Calculated properties

| Formula | Space group | Theory | Bulk modulus [GPa] |
|---|---|---|---|
| ordered Mg0.25Hg0.25Zn0.5Te0.75Se0.25 | Cm | SevenNet-0 (machine-learned potential) | 41 |